DFT results

## Ba3SrHfSb2Se3 (R3m)
HSE06 results
net moment: 0.00 μB per atom

## Co3Ni (Pmmn)
r²SCAN results
net moment: 1.50 μB per atom

## hexagonal TeO2 (tellurium(IV) oxide) (#171)
r²SCAN results
net moment: 0.00 μB per atom

## orthorhombic B4O3N2 (#44)
r²SCAN results
net moment: 0.00 μB per atom

## tetragonal LiMn3O2F3 (#115)
r²SCAN+U results
net moment: 0.00 μB per atom

## tetragonal Cs2AgBr4 (#123)
r²SCAN+rVV10 results
net moment: 0.00 μB per atom

## monoclinic Cs5Co3O8 (#5)
r²SCAN+U results
remark: the magnetic order is undecided
net moment: 0.38 μB per atom

## orthorhombic LiMgF3 (#62)
r²SCAN results
net moment: 0.00 μB per atom

## monoclinic (SBrF2)(BF4) (#11)
r²SCAN+D4 results
net moment: 0.00 μB per atom

## triclinic (C4N2Cl4)(Cl2) (#2)
r²SCAN+D4 results
net moment: 0.00 μB per atom

## tetragonal CuCo2Se2 (#139)
r²SCAN results
remark: the magnetic order is undecided
net moment: 0.00 μB per atom

## tetragonal Rb2TaF6 (#139)
r²SCAN+rVV10 results
remark: the magnetic order is undecided
net moment: 0.00 μB per atom

## monoclinic Li4TeO4 (#12)
r²SCAN results
net moment: 0.00 μB per atom

## cubic Cs2AgCoF6 (#225)
r²SCAN results
net moment: 0.00 μB per atom

## KLaCu2As2 (P-3m1)
r²SCAN results
net moment: 0.00 μB per atom

## hexagonal LaNi3Be2 (#191)
r²SCAN results
net moment: 0.00 μB per atom

## orthorhombic SrLuCuTe3 (#63)
PBE results
net moment: 0.00 μB per atom

## monoclinic KCrCl3 (#9)
r²SCAN+U results
net moment: 0.00 μB per atom

## rhombohedral BaMo6Se2S6 (#148)
PBE results
net moment: 0.00 μB per atom

## orthorhombic PbNiO3 (lead nickelate) (#62)
r²SCAN results
net moment: 0.00 μB per atom

## cubic TlVCl3 (#221)
HSE06 results
net moment: 0.00 μB per atom

## rhombohedral TiMn5Ga3Sn (#160)
r²SCAN+rVV10 results
net moment: 1.57 μB per atom

## monoclinic Si(NH3)H4 (#8)
r²SCAN+rVV10 results
net moment: 0.00 μB per atom

## cubic BaIrGe (#198)
PBE results
net moment: 0.00 μB per atom